Calculated properties

When a (10-11) slab of Sr₃As₂O₈ in R-3m (terminated by half a layer of Sr over Sr and O) is calculated with r²SCAN, the outward shift δz of outer Sr atoms with respect to mid-slab is -0.57 Å. When the (Hᵢ + V_Ga) complex in zincblende GaSb is calculated with HSE06, the Eb for V_Ga[2-] + Hᵢ[+] -> (V_Ga–Hᵢ)[-] (isolated defects minus complex) is 1.40 eV and the Eb for V_Ga[3-] + Hᵢ[+] -> (V_Ga–Hᵢ)[2-] (isolated defects minus complex) is 1.57 eV.